| Crystal | Space group | Theory | Interband part of Im ε(ω) at a photon energy of 3 eV | Interband part of Im ε(ω) at a photon energy of 5 eV |
|---|---|---|---|---|
| MnSiB | P2<sub>1</sub>/m | DFT (r2SCAN) | 15 | 19 |
| Y<sub>3</sub>Cu<sub>2</sub>Zn<sub>7</sub> intermetallic | R-3m | DFT (r2SCAN) | 8.3 | 8.0 |